DFT results

| Crystal | System | Functional | Remark | Electronic energy of the product complex relative to the isolated reactants [kJ mol⁻¹] |
|---|---|---|---|---|
| aqueous reaction in which F⁻ breaks the Ge-Ge bond of the Ge model cluster Ge(GeH3)(OH)2-GeH3 | no further explicit waters, etchant at 1 mol/L, associative path | ωB97M-V/SMD//B3LYP-D4 | this method missed its lab check; with so few waters the separated reactants lie too high, so the etchant seems too reactive | -28.6 |